Crystal	System	Theory	Remark	Length of the new Si-Br bond in the product [Å]
silicon (100) surface in the 2×1 reconstruction with one fluorine atom at each end of every dimer	etch step (*Si)SiF3 + Br2(g) → *SiBr + SiBrF3(g) (Br2 breaking the last Si-Si back bond; once the site has reacted with 2 F2), simulation box with 1.18 nm² in-plane area	r²SCAN+rVV10	may include the relief of strain in an etched pit	2.27